DFT results

HSE predicts that a Cd dopant on a Mn site (CdMn) in TiMoMn₄ in No. 216 (1 in 16) (remark: doubtful: it includes the strain energy of another functional's geometry) has a substitutional energy of 0.58 eV.
r²SCAN gives an Al dopant on an In site (AlIn) in Pt₄Pd₅In₄ in No. 2 (1 in 8) a substitutional energy of -0.75 eV.